orthorhombic ZrSi2 (zirconium disilicide) (space group Cmcm, #63), unsupported (010) film with a thickness of 1.73 nm, made, 11 atomic layers, both faces Si-terminated and cut 2.14 Å above the next Zr layer, 300 K, current along [001]
functional: RPBE on rescaled r²SCAN geometries
remark: not checked against measurements
ballistic conductance per width (Fermi level shifted by -0.2 eV): 13.3 G₀/nm
ballistic conductance per width (Fermi level shifted by -0.1 eV): 13.3 G₀/nm
ballistic conductance per width (Fermi level shifted by +0.1 eV): 11.4 G₀/nm
ballistic conductance per width (Fermi level shifted by +0.2 eV): 10.6 G₀/nm

trigonal Ta2N (ditantalum nitride) (space group P-3m1, #164), unsupported (10-10) film with a thickness of 1.24 nm, made, 14 atomic layers, both faces Ta-terminated and cut 0.89 Å above the next Ta layer, 300 K, current along [0001]
functional: PBEsol on rescaled r²SCAN geometries
remark: not checked against measurements; functionals differ widely on its moments
ballistic conductance per width: 11.9 G₀/nm
ballistic conductance per cross-sectional area: 0.743 ×10¹⁵ S/m²
ratio to the bulk's ballistic conductance per area: 0.815
ratio to the bulk's conductivity (at the same constant relaxation time): 0.366

PtAl2 (space group Fm-3m), free-standing 1.08 nm thick (100) film, 7 atomic layers, both faces Al-terminated, 300 K, current along [011]
functional: RPBE on rescaled r²SCAN geometries
remark: not checked against measurements
ballistic conductance per width: 9.79 G₀/nm
ballistic conductance per cross-sectional area: 0.692 ×10¹⁵ S/m²
ratio to the bulk's ballistic conductance per area: 0.800
ratio to the bulk's conductivity (at the same constant relaxation time): 0.662

hexagonal Re (rhenium) (space group P63/mmc, #194), unsupported (0001) film with a thickness of 2.23 nm, made, 10 atomic layers, 300 K, current along [11-20]
functional: PBEsol on rescaled r²SCAN geometries
remark: not checked against measurements
ballistic conductance per width (Fermi level shifted by -0.2 eV): 38.6 G₀/nm
ballistic conductance per width (Fermi level shifted by -0.1 eV): 33.8 G₀/nm
ballistic conductance per width (Fermi level shifted by +0.1 eV): 29.6 G₀/nm
ballistic conductance per width (Fermi level shifted by +0.2 eV): 28.5 G₀/nm

Ru (space group P63/mmc), free-standing 0.68 nm thick (11-20) film, 5 atomic layers, with 5 N atoms/nm² adsorbed in an ordered layer on the top face, 300 K, current along [1-100]
functional: DFT (r2SCAN)
remark: not checked against measurements; magnetic here, unlike the bulk, perhaps spuriously; functionals differ widely on its moments
ballistic conductance per width (Fermi level shifted by -0.2 eV): 6.11 G₀/nm
ballistic conductance per width (Fermi level shifted by -0.1 eV): 5.84 G₀/nm
ballistic conductance per width (Fermi level shifted by +0.1 eV): 5.40 G₀/nm
ballistic conductance per width (Fermi level shifted by +0.2 eV): 5.87 G₀/nm

tetragonal Al3Zr (zirconium trialuminide) (space group I4/mmm, #139), unsupported (001) film with a thickness of 1.94 nm, made, D023 structure, 13 atomic layers, both faces Al-terminated and cut 2.14 Å above the next Al/Zr layer, 300 K, current along [010]
functional: PBEsol + non-self-consistent spin-orbit coupling on rescaled r²SCAN geometries
remark: not checked against measurements
ballistic conductance per width: 12.4 G₀/nm
ballistic conductance per cross-sectional area: 0.498 ×10¹⁵ S/m²
ratio to the bulk's ballistic conductance per area: 1.13
ratio to the bulk's conductivity (at the same constant relaxation time): 1.01

tetragonal Os2Al3 (space group I4/mmm, #139), unsupported (110) film with a thickness of 1.1 nm, made, 5 atomic layers, 300 K, current along [1-1-1]
functional: RPBE on rescaled r²SCAN geometries
remark: not checked against measurements
ballistic conductance per width: 6.91 G₀/nm
ballistic conductance per cross-sectional area: 0.482 ×10¹⁵ S/m²
ratio to the bulk's ballistic conductance per area: 1.61
ratio to the bulk's conductivity (at the same constant relaxation time): 1.23

cubic OsAl (space group Pm-3m, #221), unsupported (110) film with a thickness of 1.48 nm, made, 7 atomic layers, 300 K, current along [1-10]
functional: DFT (r2SCAN)
remark: not checked against measurements
ballistic conductance per width (Fermi level shifted by -0.2 eV): 19.2 G₀/nm
ballistic conductance per width (Fermi level shifted by -0.1 eV): 18.4 G₀/nm
ballistic conductance per width (Fermi level shifted by +0.1 eV): 17.7 G₀/nm
ballistic conductance per width (Fermi level shifted by +0.2 eV): 16.7 G₀/nm

trigonal Cu2Al3 (space group P-3m1, #164), unsupported (0001) film with a thickness of 0.5 nm, made, 5 atomic layers, both faces Al-terminated and cut 0.95 Å above the next Cu layer, 300 K, current along [11-20]
functional: DFT (r2SCAN)
remark: not checked against measurements
ballistic conductance per width (Fermi level shifted by -0.2 eV): 7.51 G₀/nm
ballistic conductance per width (Fermi level shifted by -0.1 eV): 7.53 G₀/nm
ballistic conductance per width (Fermi level shifted by +0.1 eV): 6.62 G₀/nm
ballistic conductance per width (Fermi level shifted by +0.2 eV): 5.82 G₀/nm

cubic W (tungsten) (space group Im-3m, #229), unsupported (110) film with a thickness of 4.94 nm, made, 22 atomic layers, 300 K, current along [1-1-1]
functional: DFT (r2SCAN)
remark: not checked against measurements
ballistic conductance per width (Fermi level shifted by -0.2 eV): 52.6 G₀/nm
ballistic conductance per width (Fermi level shifted by -0.1 eV): 53.4 G₀/nm
ballistic conductance per width (Fermi level shifted by +0.1 eV): 60.0 G₀/nm
ballistic conductance per width (Fermi level shifted by +0.2 eV): 65.7 G₀/nm

trigonal Pd2Al3 (space group P-3m1, #164), unsupported (10-10) film with a thickness of 3 nm, made, 25 atomic layers, both faces Al-terminated, 300 K, current along [1-210]
functional: PBEsol on rescaled r²SCAN geometries
remark: not checked against measurements
ballistic conductance per width (Fermi level shifted by -0.2 eV): 19.8 G₀/nm
ballistic conductance per width (Fermi level shifted by -0.1 eV): 19.4 G₀/nm
ballistic conductance per width (Fermi level shifted by +0.1 eV): 18.7 G₀/nm
ballistic conductance per width (Fermi level shifted by +0.2 eV): 20.0 G₀/nm

tetragonal Ta2Si (ditantalum silicide) (space group I4/mcm, #140), unsupported (110) film with a thickness of 1.6 nm, made, 15 atomic layers, both faces Ta-terminated and cut 0.75 Å above the next Si layer, 300 K, current along [001]
functional: RPBE on rescaled r²SCAN geometries
remark: not checked against measurements
ballistic conductance per width (Fermi level shifted by -0.2 eV): 11.0 G₀/nm
ballistic conductance per width (Fermi level shifted by -0.1 eV): 12.6 G₀/nm
ballistic conductance per width (Fermi level shifted by +0.1 eV): 11.1 G₀/nm
ballistic conductance per width (Fermi level shifted by +0.2 eV): 9.56 G₀/nm

hexagonal NbSi2 (niobium disilicide) (space group P6222, #180), unsupported (10-10) film with a thickness of 1.62 nm, made, 23 atomic layers, both faces Si-terminated and cut 0.66 Å above the next Si layer, 300 K, current along [0001]
functional: DFT (r2SCAN)
remark: not checked against measurements
ballistic conductance per width (Fermi level shifted by -0.2 eV): 4.57 G₀/nm
ballistic conductance per width (Fermi level shifted by -0.1 eV): 4.53 G₀/nm
ballistic conductance per width (Fermi level shifted by +0.1 eV): 5.19 G₀/nm
ballistic conductance per width (Fermi level shifted by +0.2 eV): 4.10 G₀/nm

Cu3Al (space group Pmmn), free-standing 1.34 nm thick (001) film, with the a axis shorter than b, 12 atomic layers, both faces Al/Cu-terminated and cut 0.77 Å above the next Cu layer, 300 K, current along [010]
functional: DFT (r2SCAN)
remark: not checked against measurements
ballistic conductance per width: 13.2 G₀/nm
ballistic conductance per cross-sectional area: 0.760 ×10¹⁵ S/m²
ratio to the bulk's ballistic conductance per area: 0.807
ratio to the bulk's conductivity (at the same constant relaxation time): 0.721

cubic HfN (hafnium nitride) (space group Fm-3m, #225), unsupported (100) film with a thickness of 1.35 nm, made, 6 atomic layers, 300 K, current along [011]
functional: PBEsol + non-self-consistent spin-orbit coupling on rescaled r²SCAN geometries
remark: not checked against measurements
ballistic conductance per width (Fermi level shifted by -0.2 eV): 16.0 G₀/nm
ballistic conductance per width (Fermi level shifted by -0.1 eV): 15.5 G₀/nm
ballistic conductance per width (Fermi level shifted by +0.1 eV): 16.1 G₀/nm
ballistic conductance per width (Fermi level shifted by +0.2 eV): 16.5 G₀/nm

hexagonal Co (cobalt) (space group P63/mmc, #194), unsupported (0001) film with a thickness of 1.19 nm, made, 6 atomic layers, with 9.6 O atoms/nm² adsorbed in an ordered layer on the top face, 300 K, current along [1-100]
functional: DFT (PBEsol)
remark: not checked against measurements
ballistic conductance per width: 15.1 G₀/nm
ballistic conductance per cross-sectional area: 0.984 ×10¹⁵ S/m²
ratio to the bulk's ballistic conductance per area: 0.905
ratio to the bulk's conductivity (at the same constant relaxation time): 0.651
share of the ballistic conductance in the majority spin channel: 41 %

AuAl2 (space group Fm-3m), free-standing 0.42 nm thick (110) film, 2 atomic layers, 300 K, current along [1-10]
functional: PBEsol + non-self-consistent spin-orbit coupling on rescaled r²SCAN geometries
remark: not checked against measurements
ballistic conductance per width (Fermi level shifted by -0.2 eV): 3.59 G₀/nm
ballistic conductance per width (Fermi level shifted by -0.1 eV): 3.41 G₀/nm
ballistic conductance per width (Fermi level shifted by +0.1 eV): 3.06 G₀/nm
ballistic conductance per width (Fermi level shifted by +0.2 eV): 3.61 G₀/nm

cubic OsSi (osmium monosilicide) (space group Pm-3m, #221), unsupported (111) film with a thickness of 0.42 nm, made, 5 atomic layers, both faces Si-terminated, 300 K, current along [10-1]
functional: DFT (r2SCAN)
remark: not checked against measurements
ballistic conductance per width (Fermi level shifted by -0.2 eV): 3.24 G₀/nm
ballistic conductance per width (Fermi level shifted by -0.1 eV): 3.63 G₀/nm
ballistic conductance per width (Fermi level shifted by +0.1 eV): 3.94 G₀/nm
ballistic conductance per width (Fermi level shifted by +0.2 eV): 3.42 G₀/nm

Pt2Al3 (space group P-3m1), free-standing 1.04 nm thick (0001) film, 10 atomic layers, both faces Al-terminated and cut 0.97 Å above the next Pt layer, 300 K, current along [1-100]
functional: DFT (r2SCAN)
remark: not checked against measurements
ballistic conductance per width (Fermi level shifted by -0.2 eV): 6.76 G₀/nm
ballistic conductance per width (Fermi level shifted by -0.1 eV): 6.47 G₀/nm
ballistic conductance per width (Fermi level shifted by +0.1 eV): 5.49 G₀/nm
ballistic conductance per width (Fermi level shifted by +0.2 eV): 5.20 G₀/nm

cubic CoSi (cobalt monosilicide) (space group P213, #198), unsupported (110) film with a thickness of 1.86 nm, made, 36 atomic layers, both faces Si-terminated and cut 0.58 Å above the next Co/Si layer, 300 K, current along [001]
functional: DFT (r2SCAN)
remark: not checked against measurements; magnetic here, unlike the bulk, perhaps spuriously; functionals differ widely on its moments
ballistic conductance per width: 3.26 G₀/nm
ballistic conductance per cross-sectional area: 0.136 ×10¹⁵ S/m²
ratio to the bulk's ballistic conductance per area: 2.07
ratio to the bulk's conductivity (at the same constant relaxation time): 2.51
share of the ballistic conductance in the majority spin channel: 56 %

orthorhombic TiSi2 (titanium disilicide) (space group Fddd, #70), unsupported (001) film with a thickness of 2.98 nm, made, with a the shortest axis and c the longest, 14 atomic layers, with 5.1 N atoms/nm² adsorbed in an ordered layer on the top face, 300 K, current along [1-10]
functional: PBEsol on rescaled r²SCAN geometries
remark: not checked against measurements; functionals differ widely on its moments
ballistic conductance per width (Fermi level shifted by -0.2 eV): 20.8 G₀/nm
ballistic conductance per width (Fermi level shifted by -0.1 eV): 19.2 G₀/nm
ballistic conductance per width (Fermi level shifted by +0.1 eV): 17.3 G₀/nm
ballistic conductance per width (Fermi level shifted by +0.2 eV): 17.7 G₀/nm

cubic ZrN (zirconium nitride) (space group Fm-3m, #225), unsupported (100) film with a thickness of 2.98 nm, made, 13 atomic layers, 300 K, current along [001]
functional: PBEsol on rescaled r²SCAN geometries
remark: not checked against measurements
ballistic conductance per width: 37.2 G₀/nm
ballistic conductance per cross-sectional area: 0.974 ×10¹⁵ S/m²
ratio to the bulk's ballistic conductance per area: 0.920
ratio to the bulk's conductivity (at the same constant relaxation time): 0.841

NbAs (space group I41md), free-standing 1.73 nm thick (100) film, 10 atomic layers, 300 K, current along [010]
functional: PBEsol + non-self-consistent spin-orbit coupling on rescaled r²SCAN geometries
remark: not checked against measurements; functionals differ widely on its moments; very sensitive to the Fermi level
ballistic conductance per width (Fermi level shifted by -0.2 eV): 7.04 G₀/nm
ballistic conductance per width (Fermi level shifted by -0.1 eV): 6.00 G₀/nm
ballistic conductance per width (Fermi level shifted by +0.1 eV): 4.01 G₀/nm
ballistic conductance per width (Fermi level shifted by +0.2 eV): 4.07 G₀/nm

hexagonal Al3Ir (space group P63/mmc, #194), unsupported (11-20) film with a thickness of 0.43 nm, made, 2 atomic layers, 300 K, current along [1-100]
functional: DFT (r2SCAN)
remark: not checked against measurements
ballistic conductance per width: 2.79 G₀/nm
ballistic conductance per cross-sectional area: 0.506 ×10¹⁵ S/m²
ratio to the bulk's ballistic conductance per area: 2.16
ratio to the bulk's conductivity (at the same constant relaxation time): 1.52

tetragonal TaAs (tantalum arsenide) (space group I41md, #109), unsupported (001) film with a thickness of 0.59 nm, made, 4 atomic layers, unlike faces with the top one Ta-terminated, with 8.4 O atoms/nm² adsorbed in an ordered layer on the top face, 300 K, current along the less conductive in-plane <100> axis
functional: DFT (r2SCAN)
remark: not checked against measurements
ballistic conductance per width (Fermi level shifted by -0.2 eV): 2.59 G₀/nm
ballistic conductance per width (Fermi level shifted by -0.1 eV): 2.43 G₀/nm
ballistic conductance per width (Fermi level shifted by +0.1 eV): 2.84 G₀/nm
ballistic conductance per width (Fermi level shifted by +0.2 eV): 2.99 G₀/nm

orthorhombic NiSi (nickel monosilicide) (space group Pnma, #62), unsupported (100) film with a thickness of 1.28 nm, made, 20 atomic layers, both faces Si-terminated and cut 0.87 Å above the next Ni layer, with 5.4 O atoms/nm² adsorbed in an ordered layer on the top face, 300 K, current along [001]
functional: DFT (r2SCAN)
remark: not checked against measurements
ballistic conductance per width (Fermi level shifted by -0.2 eV): 5.12 G₀/nm
ballistic conductance per width (Fermi level shifted by -0.1 eV): 5.14 G₀/nm
ballistic conductance per width (Fermi level shifted by +0.1 eV): 5.01 G₀/nm
ballistic conductance per width (Fermi level shifted by +0.2 eV): 4.80 G₀/nm

WSi2 (space group I4/mmm), free-standing 1.14 nm thick (110) film, 5 atomic layers, with 5.6 Cl atoms/nm² adsorbed in an ordered layer on the top face, 300 K, current along [1-1-1]
functional: DFT (r2SCAN)
remark: not checked against measurements
ballistic conductance per width: 6.62 G₀/nm
ballistic conductance per cross-sectional area: 0.451 ×10¹⁵ S/m²
ratio to the bulk's ballistic conductance per area: 2.96
ratio to the bulk's conductivity (at the same constant relaxation time): 1.47
ratio to the clean film's ballistic conductance (along the same crystal direction): 1.12

tetragonal Ru2Al3 (space group I4/mmm, #139), unsupported (110) film with a thickness of 0.87 nm, made, 4 atomic layers, 300 K, current along [1-10]
functional: PBEsol on rescaled r²SCAN geometries
remark: not checked against measurements
ballistic conductance per width (Fermi level shifted by -0.2 eV): 7.76 G₀/nm
ballistic conductance per width (Fermi level shifted by -0.1 eV): 6.81 G₀/nm
ballistic conductance per width (Fermi level shifted by +0.1 eV): 5.46 G₀/nm
ballistic conductance per width (Fermi level shifted by +0.2 eV): 4.74 G₀/nm

hexagonal TaN (tantalum nitride) (space group P-6m2, #187), unsupported (0001) film with a thickness of 1.3 nm, made, 9 atomic layers, both faces Ta-terminated, with 6.7 Cl atoms/nm² adsorbed in an ordered layer on the top face, 300 K, current along [11-20]
functional: RPBE on rescaled r²SCAN geometries
remark: not checked against measurements; a slightly lower magnetic state may exist; the adsorbed atoms are so close that they probably repel and overlap
ballistic conductance per width: 4.70 G₀/nm
ballistic conductance per cross-sectional area: 0.278 ×10¹⁵ S/m²
ratio to the bulk's ballistic conductance per area: 6.73
ratio to the bulk's conductivity (at the same constant relaxation time): 5.58

hexagonal TaSi2 (tantalum disilicide) (space group P6222, #180), unsupported (10-10) film with a thickness of 0.78 nm, made, 11 atomic layers, both faces Si-terminated and cut 0.66 Å above the next Si layer, 300 K, current along [0001]
functional: PBEsol on rescaled r²SCAN geometries
remark: not checked against measurements
ballistic conductance per width (Fermi level shifted by -0.2 eV): 5.14 G₀/nm
ballistic conductance per width (Fermi level shifted by -0.1 eV): 3.82 G₀/nm
ballistic conductance per width (Fermi level shifted by +0.1 eV): 3.78 G₀/nm
ballistic conductance per width (Fermi level shifted by +0.2 eV): 3.21 G₀/nm

cubic Cu (copper) (space group Fm-3m, #225), unsupported (100) film with a thickness of 1.07 nm, made, 6 atomic layers, with 7.8 Cl atoms/nm² adsorbed in an ordered layer on the top face, 300 K, current along [011]
functional: DFT (r2SCAN)
remark: not checked against measurements
ballistic conductance per width (Fermi level shifted by -0.2 eV): 11.9 G₀/nm
ballistic conductance per width (Fermi level shifted by -0.1 eV): 10.3 G₀/nm
ballistic conductance per width (Fermi level shifted by +0.1 eV): 10.3 G₀/nm
ballistic conductance per width (Fermi level shifted by +0.2 eV): 12.6 G₀/nm

tetragonal Pt2Si (diplatinum silicide) (space group I4/mmm, #139), unsupported (001) film with a thickness of 1.29 nm, made, 9 atomic layers, both faces Si-terminated, 300 K, current along [110]
functional: PBEsol on rescaled r²SCAN geometries
remark: not checked against measurements
ballistic conductance per width (Fermi level shifted by -0.2 eV): 8.77 G₀/nm
ballistic conductance per width (Fermi level shifted by -0.1 eV): 8.77 G₀/nm
ballistic conductance per width (Fermi level shifted by +0.1 eV): 6.78 G₀/nm
ballistic conductance per width (Fermi level shifted by +0.2 eV): 6.92 G₀/nm